Simulation summary

With r2SCAN+rVV10, we obtain for Cs3Y2NpTe6 in C2/m, no. 12 a maximum integrated spin magnetization within an atomic sphere of 3.85 μ_B.

Calculations on stannite copper iron tin sulfide with r2SCAN yield a maximum integrated spin magnetization within an atomic sphere of 3.23 μ_B.

Calculations on Al2TiI2Br6 in C2/m with r2SCAN+U+rVV10 yield a maximum integrated spin magnetization within an atomic sphere of 1.63 μ_B.

With r2SCAN, we obtain for CeRu4As12 in Im-3, no. 204 a maximum integrated spin magnetization within an atomic sphere of 0.82 μ_B.